Calculated properties

r²SCAN gives HfCo₄Sn (F4̄3m) a Hf local moment of -0.33 μB, a Co local moment of 1.72 μB and a Sn local moment of 0.05 μB.